DFT results

* Ge replacing Cu at the (101)[010] STGB in θ-CuAl2, most favorable segregation site, 1 solute per 0.92 nm²: DFT-r2SCAN (remark: a lower structure of the clean boundary exists) shortest Ge–Cu interatomic distance involving the solute 2.48 Å, shortest Ge–Al interatomic distance involving the solute 2.56 Å, Voronoi polyhedral volume of the Ge solute atom 14.7 Å^3